| Compound | Space group | Case | Method | Remark | Binding energy to the dislocation (positive if they attract, Fermi level 0.23 eV above the valence band) [eV] | Binding energy to the dislocation (positive if they attract, Fermi level 0.93 eV above the valence band) [eV] |
|---|---|---|---|---|---|---|
| Si (silicon) | Fd-3m | Rh on Si's site at the Lomer edge dislocation, Burgers vector 1/2⟨110⟩, line along ⟨110⟩, glide plane (001), core structure: 5/7 ring, one defect per 15.4 Å of line | HSE06 on r²SCAN geometries | the same calculation in r2SCAN missed its lab check; the crystal between the cell's cores is strongly sheared | 0.42 | 1.28 |